Calculated properties

Within DFT (r2SCAN), VN in P-62m is found to have a heat of formation of -1.2 eV atom⁻¹. In the lab, VN (Fm-3m) shows a formation enthalpy of -217.2 kJ/mol (298 K).